Computed values

Q: What does r²SCAN with semicore states give for a Zn atom (bonded to 4 O at 1.91 to 2.02 Å) in a-Ga-Zn-O (cation ratio Ga:Zn = 1:5) (defect-free, quenched sample 3) (remark: such values missed their lab check; a learned potential made the glass)?
A: The quadrupole coupling C_Q of ⁶⁷Zn is 13.9 MHz.

Task: estimate the DFT (r2SCAN) result for a Zn atom (neighbours O at 1.89 and 1.89 Å; H at 1.60 Å; nearest metal Zn at 2.81 Å; 1.6 Å from the defect) at an O vacancy holding two H (charge 0; as two H on metals; the missing O was bonded to 2 In and 2 Zn; nearest metals Zn at 1.9 Å, In at 2.2 Å, In at 2.5 Å, Zn at 2.7 Å and Zn at 3.6 Å) in a-In-Zn-O (cation ratio In:Zn = 1:5) (remark: such values missed their lab check; a learned potential made the glass).
Answer: quadrupole coupling C_Q of ⁶⁷Zn 54.2 MHz and field-gradient asymmetry η 0.29